First-principles data

[r2SCAN+rVV10] 4H-SiC(0001), otherwise H-terminated, reaction C2H2(g) → C2H2* (addition to dangling bonds; one C atom bonds to each site) at two neighbouring top atoms (bare Si and bare Si), 0.98 nm² simulation cell: newly formed C-Si bond length in the product (shorter of two) = 1.90 Å, larger of the two new carbon–silicon bond lengths in the product structure = 1.90 Å
[r2SCAN+rVV10] methylated amorphous SiO2 (a model of SiOCH), with 2.8 Si-CH3 and 1.4 OH per nm², reaction hexyne → C6H10(CH3)* (in which the surface's Si-C bond parts, with what it took from the surface in brackets; hexyne = 3-hexyne), 1.45 nm² cell (remark: one patch of a glass that a learned potential made; the slab may have a lower form): length of the new C-Si bond in the product = 1.87 Å, length of the new C-C bond in the product = 1.48 Å
[r2SCAN+rVV10] clean Si(001)-(2×1) surface, reaction C2H2(g) → C2H2* (addition to dangling bonds; one C atom bonds to each site) at the two atoms of one dimer (bare Si and bare Si), 2.36 nm² simulation cell: newly formed C-Si bond length in the product (shorter of two) = 1.89 Å, larger of the two new carbon–silicon bond lengths in the product structure = 1.90 Å